PBEsol on r2SCAN geometries gives amorphous Ti42Si8N50 with one added Hf atom (initial guess: largest voids, structure relaxed, mean across sites) (remark: not checked against measurements; a learned potential made the glass; the glass settled further at some sites) a solution energy relative to bulk Hf of -1.91 eV.

PBEsol on r2SCAN geometries gives Co on Al's site in Ni2Al3 (P-3m1) (the lowest of the inequivalent sites, rich limits set by the pure elements or spontaneous vacancies, ignoring other compounds) (remark: not checked against measurements) a solution energy of Co under Ni-rich conditions, relative to bulk Co of 1.14 eV and a solution energy of Co under Al-rich conditions, relative to bulk Co of 2.17 eV.

PBEsol on r2SCAN geometries predicts that an interstitial Ir atom in sp²-bonded a-BN (q = -1, EF = Eg/2 above the VBM, average of the lowest-energy sites of all cells) (remark: not checked against measurements; the glass is a bond-switching model; the glass settled further in some cells) has a solution energy relative to bulk Ir of 2.34 eV and an E_sol (ref. free Ir atom) of -6.04 eV.

optB86b-vdW on r2SCAN geometries gives interstitial Ta in WC (P-6m2) (remark: not checked against measurements; it pushes an atom of W off its site) a solution energy of Ta relative to bulk Ta of 11.02 eV.

optB86b-vdW on r2SCAN geometries gives Sb on Al's site in CuAl2 (I4/mcm) (remark: not checked against measurements) a heat of solution of antimony (references: bulk Sb and bulk Al) of 0.73 eV.

RPBE on r2SCAN geometries gives a substitutional In impurity at the Si site in hexagonal tantalum disilicide (P6222) (Δμi ≤ 0 and vacancy E_f ≥ 0 as the only bounds on the rich limits, no limits from other compounds) (remark: not checked against measurements) a solution energy of In under Ta-rich conditions, relative to bulk In of 1.34 eV and a solution energy of In under Si-rich conditions, relative to bulk In of 2.01 eV.

RPBE on r2SCAN geometries gives a substitutional Ta impurity at the Al site in cubic platinum dialuminide (Fm-3m) (remark: not checked against measurements) a heat of solution of tantalum (references: bulk Ta and bulk Al) of 1.39 eV.

PBEsol on r2SCAN geometries predicts that a substitutional Ru dopant in cubic silver (Fm-3m) (remark: not checked against measurements) has a solution energy of Ru relative to bulk Ru of 1.91 eV.

r²SCAN predicts that amorphous Hf2Si2O5N2 with one added Al atom (q = +3, EF = Eg/2 above the VBM, average of the lowest-energy sites of all cells) (remark: not checked against measurements; a learned potential made the glass) has a solution energy relative to bulk Al of -1.96 eV and an E_sol (ref. free Al atom) of -5.55 eV.

optB86b-vdW on r2SCAN geometries predicts that interstitial Pd in tetragonal TiTaN2 (I41/amd) (alloy with an ordered atomic arrangement) (remark: not checked against measurements) has a solution energy of Pd relative to bulk Pd of 8.81 eV.

RPBE on r2SCAN geometries predicts that a substitutional Au impurity at the C site in cubic zirconium carbide (Fm-3m) (Δμi ≤ 0 and vacancy E_f ≥ 0 as the only bounds on the rich limits, no limits from other compounds) (remark: not checked against measurements) has a solution energy of Au under Zr-rich conditions, relative to bulk Au of 2.75 eV and a solution energy of Au under C-rich conditions, relative to bulk Au of 3.63 eV.

r2SCAN+rVV10 gives one HF molecule in amorphous GeSe2 (at one cell's lowest site, centred 3.08 Å from the nearest atom of the undisturbed glass, closest contact H to Se 2.29 Å) (remark: not checked against measurements; a learned potential made the glass) a solution energy E_sol (gas-phase reference, negative = bound) of -0.48 eV and an E_sol(with ZPE) − E_sol(without ZPE) of 0.05 eV.

PBEsol on rescaled r2SCAN geometries gives interstitial N in hexagonal pentatitanium trisilicide (P63/mcm) (most favorable position, N 6-fold coordinated by Ti, with respect to N in gaseous N2) (remark: not checked against measurements) a solution energy without ZPE correction of -4.06 eV and an E_sol incl. r2SCAN ZPE of -4.05 eV.

PBEsol on r2SCAN geometries predicts that an isolated Rh atom dissolved in compacted a-SiO2 (q = +3, EF = Eg/2 above the VBM, average of the lowest-energy sites of all cells) (remark: not checked against measurements; the glass is a bond-switching model) has a solution energy relative to bulk Rh of 9.33 eV and an E_sol (ref. free Rh atom) of 2.65 eV.

RPBE on r2SCAN geometries predicts that Mg on Si's site in Ni3Si (Pm-3m) (remark: not checked against measurements) has a heat of solution of magnesium (references: bulk Mg and bulk Si) of 1.48 eV.

PBEsol on r2SCAN geometries predicts that amorphous Y2O3 with one added Mg atom (q = 0, average of the lowest-energy sites of the cells) (remark: not checked against measurements; a learned potential made the glass; charge or spin leaves the guest in some cells) has a solution energy relative to bulk Mg of 0.04 eV and an E_sol (ref. free Mg atom) of -1.68 eV.

RPBE on r2SCAN geometries predicts that interstitial Na in tetragonal Ti2CN (I41/amd) (alloy with an ordered atomic arrangement) (remark: not checked against measurements) has a solution energy of Na relative to bulk Na of 9.66 eV.

PBEsol on rescaled r2SCAN geometries gives vacancy-trapped chlorine in cubic gold (Fm-3m) (vacancy creation plus Cl insertion beside 12 Au, HCl dissociating to supply Cl and give off H2) (remark: not checked against measurements) a solution energy without ZPE correction of 2.07 eV and an E_sol incl. r2SCAN ZPE of 2.05 eV.

r²SCAN gives chlorine trapped by the zirconium vacancy in orthorhombic zirconium disilicide (Cmcm) (Cl in a Zr vacancy surrounded by 3 Zr and 7 Si, Si host atoms displaced from ideal sites, vacancy creation included, Cl supplied from Cl2 gas, removed Zr to pure Zr) (remark: not checked against measurements) a solution energy without ZPE correction of 5.22 eV and an E_sol (with ZPE) of 5.23 eV.

RPBE on r2SCAN geometries predicts that Bi on Al's site in Ru2Al3 (I4/mmm) (the lowest of the inequivalent sites, rich limits set by the pure elements or spontaneous vacancies, ignoring other compounds) (remark: not checked against measurements) has a solution energy of Bi under Ru-rich conditions, relative to bulk Bi of 1.81 eV and a solution energy of Bi under Al-rich conditions, relative to bulk Bi of 2.93 eV.

RPBE on r2SCAN geometries predicts that a substitutional Zn impurity at the Si site in cubic ruthenium monosilicide (Pm-3m) (remark: not checked against measurements; may not be converged with the cell's size) has a heat of solution of zinc (references: bulk Zn and bulk Si) of 0.33 eV.

RPBE on r2SCAN geometries gives a substitutional Ni impurity at the Hf site in hexagonal hafnium diboride (P6/mmm) (remark: not checked against measurements; may not be converged with the cell's size) a heat of solution of nickel (references: bulk Ni and bulk Hf) of 4.05 eV.

PBEsol on r2SCAN geometries predicts that V on Mo's site in Mo3Al (Pm-3n) (rich limits set by the pure elements or spontaneous vacancies, ignoring other compounds) (remark: not checked against measurements) has a solution energy of V under Mo-rich conditions, relative to bulk V of -0.14 eV and a solution energy of V under Al-rich conditions, relative to bulk V of -0.46 eV.

PBEsol on r2SCAN geometries gives an extra Pt atom in amorphous Cu50Zr50 (relaxed from the largest voids, mean over sites) (remark: not checked against measurements; a learned potential made the glass) a solution energy relative to bulk Pt of -1.65 eV.